Computed values

Calculations on IrPdO4 (space group Cmmm) (+2.25% biaxial strain in the (001) plane) with M06-SX yield a largest spin moment on one atom of 0.758 μB.
Calculations on ScCo2Sn (space group Fm-3m) (at 20 GPa) with PET-OMat-S (machine-learned potential) (remark: without LO-TO splitting) yield a highest zone-center phonon of 308 cm⁻¹.
Calculations on Ba₄SrAu₂O₈ (space group I4/mmm, no. 139) with evGW@r2SCAN yield a computed band gap of 3.4 eV.
With PBEsol, we obtain for WTi3C4 (space group Pmm2) a formation energy of -0.2 eV per atom.